Relaxed structures from a DFT study of the reaction TaF5* → TaF4* + F* on Si-terminated TaSi2(10-12) precovered with 6.5 CH3 per nm²

They can include metastable forms and reference structures, such as a clean host or a free molecule. Learned potentials proposed many of the starting structures, and made any amorphous part.

A slab (C10H30Si60Ta27), relaxed in rev-vdW-DF2 with the first 45 atoms held:
127
Lattice="14.3049 0 0 -4.6427 10.6756 0 0 0 25" pbc="T T F"
Si 10.787 1.638 6
Si 6.519 2.264 6.038
Si -0.298 5.197 6
Si 9.74 5.822 6.038
Si 2.923 8.755 6
Si -1.344 9.381 6.038
Si 13.721 0.529 6.488
Si 2.636 4.087 6.488
Si 5.857 7.646 6.488
Ta 8.317 0.564 6.88
Si 4.068 1.101 6.86
Ta 11.538 4.123 6.88
Si 7.289 4.66 6.86
Ta 0.454 7.681 6.88
Si 10.509 8.218 6.86
Ta 0.257 3.004 7.31
Ta 3.478 6.563 7.31
Ta 6.698 10.121 7.31
Ta 1.67 0.107 7.74
Ta 4.891 3.665 7.74
Ta 8.112 7.224 7.74
Si 9.069 3.049 7.759
Si -2.015 6.607 7.759
Si 1.205 10.166 7.759
Si 12.182 1.921 8.132
Si 1.098 5.48 8.132
Si 4.319 9.038 8.132
Si 6.761 2.045 8.581
Si 2.493 2.671 8.62
Si 9.981 5.604 8.581
Si 5.714 6.229 8.62
Si -1.103 9.162 8.581
Si 8.935 9.788 8.62
Si 9.695 0.936 9.069
Si -1.389 4.494 9.069
Si 1.831 8.053 9.069
Si 0.042 1.508 9.442
Si 3.263 5.067 9.442
Si 6.483 8.625 9.442
Ta 4.291 0.971 9.461
Ta 7.512 4.53 9.461
Ta 10.733 8.088 9.461
Ta 10.536 3.411 9.891
Ta -0.548 6.97 9.891
Ta 2.672 10.528 9.891
Ta 4.071 7.616 10.248
Si 5.064 3.476 10.317
Ta 0.872 4.088 10.282
Si 8.278 7.023 10.32
Si -2.839 10.563 10.3
Ta 11.967 0.528 10.4
Si 8.141 2.324 10.677
Si 11.388 5.875 10.709
Si 0.311 9.428 10.676
Si 12.802 3.123 11.102
Si 1.69 6.644 11.138
Si 4.942 10.208 11.177
Si 2.711 2.483 11.256
Si 5.913 6.03 11.267
Si 9.078 9.613 11.458
Si 5.653 1.384 11.775
Si 8.861 4.941 11.809
Si -2.267 8.475 11.818
Ta 0.34 1.474 11.964
Ta 3.482 4.984 11.959
Ta 6.662 8.454 11.989
Si 10.278 1.882 12.061
Si -0.731 5.466 12.111
Si 2.492 9.003 12.17
Ta 3.315 0.233 12.305
Ta 6.535 3.798 12.403
Ta 9.75 7.315 12.408
Ta 7.916 0.827 12.779
Ta 11.226 4.346 12.816
Si 4.238 7.339 12.836
Ta 0.053 7.963 12.766
Si 1.154 4.049 12.86
Si 12.339 1.261 13.171
Si 4.138 2.796 13.249
Si -3.616 10.003 13.325
Si 7.427 6.425 13.441
Si 8.85 3.124 13.549
Si -2.141 6.763 13.644
Si 0.929 10.295 13.557
Si 4.773 9.523 13.727
Si 1.903 6.39 13.783
Si -0.86 3.321 13.925
H 6.062 4.23 14.423
H 9.634 7.677 14.586
C 6.444 5.277 14.667
C 8.77 6.999 14.804
H 7.397 10.016 14.767
C 11.989 0.437 14.861
H 7.574 0.861 14.881
H 10.777 4.412 14.933
H 5.508 5.792 14.938
C 6.523 0.425 15.023
C 3.607 2.429 15.069
C 9.878 3.715 15.06
H 10.995 0.701 15.247
H 2.572 2.778 15.199
C -3.647 9.852 15.236
H 3.645 1.364 15.345
H 9.18 6.214 15.447
H 8.106 7.652 15.396
H 5.952 1.25 15.466
H 12.757 0.756 15.581
H 10.275 2.831 15.578
H 7.06 5.117 15.563
C 2.316 6.016 15.617
H -2.916 9.093 15.558
C 4.755 9.096 15.612
H 9.67 9.589 15.64
H 1.29 0.15 15.655
H 3.118 5.271 15.73
H 4.25 2.992 15.768
C -0.529 3.222 15.804
H 9.243 4.281 15.757
H 5.505 8.324 15.847
H 2.05 10.315 15.773
H 3.766 8.707 15.896
H 0.286 2.527 16.058
H 1.413 5.649 16.127
H 2.623 6.946 16.12
H -0.249 4.229 16.152
H 4.96 9.983 16.23
H 12.87 2.922 16.351
